{"compound": "low-cristobalite SiO2 (101) facet carrying trimethylsilyloxy groups at 2.4/nm² and OH at 2.4/nm²", "system": "C atom (in a molecule with no bond to the surface; bonded to 2 H and 2 C) of intact adsorbed (3-aminopropyl)triethoxysilane, adsorbed at a surface density of 0.61 × 10¹⁴ per cm²", "method": "r²SCAN ΔSCF on r²SCAN+rVV10 geometries", "remark": "its lab check passed, but had no case like this; one of several forms of this termination", "C 1s BE (vs. E_vac of the adsorbate-free surface, one-point calibration to experiment) [eV]": 289.70}